Simulation summary

r²SCAN50 gives Bi2TeO6 [Cmce] (-2% biaxial strain in the (100) plane) a computed smallest valence-to-conduction band gap at the same k-point of 5.862 eV.